Task: estimate the DFT-LDA result for a neutral missing antimony atom (v_Sb) (site 2 of 3) in Ga₃AsSb₂ (space group Pmm2) (24-atom cell, from the pure elements) (remark: doubtful: it includes the strain energy of another functional's geometry).
Answer: formation enthalpy 2.86 eV

Task: estimate the mTASK result for the (112̄0) facet of Be₂Zr (space group P6/mmm) (9.5 Å film).
Answer: E_vac − E_F 3.50 eV

Task: estimate the SevenNet-l3i5 (machine-learned potential) result for SrMgTiPt2 (space group I-4m2).
Answer: elastic tensor component C44 18.01 GPa, ν_H 0.387, polycrystalline longitudinal elastic wave velocity v_l 3.507 km/s, polycrystalline shear wave velocity 1.509 km/s and Debye temperature derived from elastic moduli 182.6 K

Task: estimate the MS-B86bl result for an indium dopant on a tin site (In_Sn) in AgCu₄Sn (space group F4̄3m) (1 in 4).
Answer: D(E) averaged from about 0.4 eV below to about 0.4 eV above E_F 0.368 states/eV per atom

Q: What does HSE06 hybrid DFT give for the (112̄0) facet of SrTiSb₂ (space group R3̄m) (6.2 Å film) (remark: doubtful: this k-mesh is coarse for a metal)?
A: The E_vac − E_F is 3.55 eV.

Q: What does r2SCAN meta-GGA give for FrNa₂P (space group Pmmn)?
A: The harmonic average of the effective mass of holes over crystal directions is 1.214 mₑ.

Q: What does DFT-LDA give for a neutral missing oxygen atom (v_O) in RaPdO₂ (space group Cmcm) (32-atom cell, from the pure elements) (remark: doubtful: it includes the strain energy of another functional's geometry)?
A: The formation enthalpy is 3.18 eV.

Q: What does r2SCAN+SOC give for a germanium dopant on a selenium site (Ge_Se) in Ga₂Se₂Te (space group I4₁md) (1 in 16)?
A: The calculated largest energy gap near the Fermi level is 1.866 eV and the calculated E_gap (HOMO-LUMO) is 1.866 eV.

Q: What does HSE06 hybrid DFT give for Zn substituting for Ni in TiNiGe (space group P-62m) (11.1% Zn) (remark: doubtful: the average over energy may be far from the value at the Fermi level itself, and can even change the other way)?
A: The D(E) averaged from about 0.4 eV below to about 0.4 eV above E_F is 0.356 states/eV per atom.

Task: estimate the HSE06 hybrid DFT result for a chlorine dopant on a sulfur site (Cl_S) (next to 3 Sn) in WSn₃S₄Se₄ (space group R3m) (1 in 8) (remark: doubtful: the average over energy may be far from the value at the Fermi level itself, and can even change the other way).
Answer: D(E) averaged from about 0.4 eV below to about 0.4 eV above E_F 0.260 states/eV per atom

Task: estimate the HSE06 hybrid DFT result for YMoN₃ (space group Ama2).
Answer: calculated largest energy gap near the Fermi level 1.981 eV and calculated E_gap (HOMO-LUMO) 1.981 eV

Q: What does GGA-PBEsol give for Ta3WAl12 (space group Immm)?
A: The ΔE_f is -0.27 eV/atom.

Q: What does GGA-PBEsol give for V9MoW (space group Cm)?
A: The average volume per atom is 13.5 Å^3/atom.

Q: What does BEEF-vdW give for the (110) surface of Nb3Rh (space group Fm-3m) (9.0 Å film)?
A: The E_vac − E_F is 4.65 eV.

Task: estimate the optB86b-vdW result for the (1 1 0) facet of AgCuSn (space group F4̄3m) (6.4 Å film) (remark: doubtful).
Answer: D(E) averaged from about 0.2 eV below to about 0.2 eV above E_F 0.404 states/eV per atom

Task: estimate the HISS result for the (1 0 0) facet of MnAuO₃ (space group P2₁/m) (4.4 Å film) (remark: not the ground state).
Answer: E_vac − E_CBM 4.89 eV

Q: What does r2SCAN meta-GGA give for MgIn₂Y₃Zn₃ (space group Amm2)?
A: The In–neighbour distance averaged over the 12 closest atoms is 3.148 angstrom.

Task: estimate the PET-OMat-S (machine-learned potential) result for Zr₂GaSeS₃ (space group C2/m).
Answer: B_0 34 GPa

Q: What does HSE06 hybrid DFT give for the (1 1 0) facet of Zn₂OS (space group I4̄2d) (7.0 Å film)?
A: The E_vac − E_CBM is 3.70 eV.

Task: estimate the GGA-PBEsol result for neutral antisite silver on the strontium sublattice (Ag_Sr) (4-fold site) in Sr₃Ag₂ (space group R3̄) (30-atom cell).
Answer: D(E) averaged from about 0.4 eV below to about 0.4 eV above E_F 0.688 states/eV per atom

Q: What does EAM (force field) give for the (1 1 0) facet of MgZrPd₂ (space group Fm3̄m) (9.2 Å film)?
A: The E_surf is 1.36 J/m2.

Task: estimate the r2SCAN+D3(BJ) result for In2Sb4Te9 (space group Cm).
Answer: average volume per atom 32.4 Å^3/atom

Task: estimate the GAM result for Au substituting for Cu in Ti4CuGaN2 (space group P-6m2) (1 in 4).
Answer: ΔE_sub -0.73 eV

Q: What does PET-MAD-S 1.6 (machine-learned potential) give for the (1 0 0) facet of LaCuZnGa₂ (space group I4̄m2) (8.5 Å film)?
A: The E_surf is 1.27 J/m2.